First-principles data

formula & case & theory & remark & result \\
\hline
Na (single atom) / free-standing pristine 1L 1T-HfS2 & at the energy maximum along the penetration reaction coordinate & r2SCAN+rVV10 & - & magnitude of z relative to the sheet midplane 0.00 angstrom; net Bader charge of Na 0.80 e; shortest Na-S distance 2.61 angstrom; shortest Na-Hf distance 2.62 angstrom; deformation energy of the sheet 3.52 eV \\
Pt adatom on a free-standing 1T-PtSe2 monolayer with a nearest-neighbour Se divacancy across the layer, one vacancy in the top and one in the bottom face & as adsorbed & r2SCAN+rVV10 & this method missed its lab check & magnitude of z relative to the sheet midplane 1.40 angstrom \\
one Ru atom on suspended single-layer 1H-MoSe2 with two vertically aligned Se vacancies, one per face & as adsorbed & r2SCAN+rVV10 & this method missed its lab check & magnitude of z relative to the sheet midplane 1.91 angstrom \\
one cesium atom on free-standing graphene with a single carbon vacancy whose 3 rim atoms are replaced by nitrogen & at the energy maximum along the penetration reaction coordinate & r2SCAN+rVV10 & - & magnitude of z relative to the sheet midplane 0.06 angstrom; net Bader charge of Cs 0.84 e; Hirshfeld magnetic moment of Cs 0.12 Bohr magnetons; total magnetic moment 2 Bohr magnetons; shortest Cs-N distance 2.54 angstrom; shortest Cs-C distance 2.56 angstrom \\